First-principles data

At the HSE06 hybrid DFT level, the (100) surface plane of rutile stannic oxide (11.9 Å thick) shows an electron affinity (EA) of 6.22 eV. In the lab, SnO2 (P42/mnm) shows an electron affinity of 4.8 eV.